Computed values

| formula | space group | system | method | remark | result |
|---|---|---|---|---|---|
| ScZrS | #129 | - | PBEsol | - | formation energy -1.27 eV/atom |
| Ba2Fe2OSe2F2 | I4/mmm | - | PBEsol | doubtful | spin polarisation near the Fermi level -55.32 % |
| V4Ru8GaSi3 | Pmmm | - | HLE17 | - | density of states within about 0.4 eV of the Fermi level 0.578 states/eV per atom; spin polarisation near the Fermi level 66.86 %; largest spin moment on one atom 1.745 μB |
| B6N3P2As | #156 | N_P^0 (site 2 of 2), calculated in a cell of 48 atoms | v2-sregTM | - | density of states within about 0.4 eV of the Fermi level 0.041 states/eV per atom |
| MoW4Al | #12 | - | r2SCAN | - | transverse speed of sound in a polycrystal 2.849 km/s; elastic Debye temperature 378.4 K |
| Ag2CrGaF8(010) slab | #65 | film thickness 11.4 Å | HISS | - | electron affinity 3.68 eV |
| Sc4Li3AgSe8 | #82 | - | r2SCAN | - | volume 21.3 Å³/atom |
| Y6SbP2Se3 | #2 | S_P, 1 out of 6 | HSE06 | - | density of states within about 0.4 eV of the Fermi level 0.287 states/eV per atom |
| PtAu5 | #65 | - | r2SCAN | - | density of states within about 0.2 eV of the Fermi level 0.289 states/eV per atom |
| Ca2ScCu9 | C2/m | (100) surface, 4.1 Å film | HSE06 | - | work function 3.17 eV |
| Mg2HgSe3 | Cc | (010) surface, 6.4 Å film | HSE06 | - | electron affinity 3.68 eV |
| BaIrGaO6 | #149 | - | PBEsol | - | bulk modulus 88 GPa |
| L21 Co2FeAl | - | Ge_Fe, 1 out of 8 | PBEsol | - | substitution energy -0.24 eV |
| WReS2Te2 | #8 | - | r²SCAN+D3(BJ) | - | density of states within about 0.4 eV of the Fermi level 0.184 states/eV per atom |
| Ni6AgIn4Bi | #44 | - | vdW-DF3-opt1 | - | density of states within about 0.4 eV of the Fermi level 0.555 states/eV per atom |
| Zn2SiO5 | Cm | Cu substituting for Zn, 1 in 8 | HSE06 | - | computed widest gap near the Fermi level 2.722 eV; computed gap between filled and empty levels 2.722 eV; net spin moment of the cell 1 μB; largest spin moment on one atom 0.777 μB |